Computed values

When a surface Ru atom (bonded to O and 9 Ru, and to Cl of the adsorbate; 1.1 Å below the adsorbate-free surface's top heavy atom; one of 2 alike) beside intact adsorbed WOCl4 on Ru(0001) slab with an ordered (2×2) overlayer of O adatoms in threefold hcp positions (¼ monolayer) (coverage 0.99 per nm²) is calculated with r2SCAN on r2SCAN+rVV10 geometries (remark: at best metastable, as a reacted form is lower), the Bader charge of Ru (ground state) is 0.34 e and the Bader charge of Ru (with the core hole, counting its charge) is 0.01 e.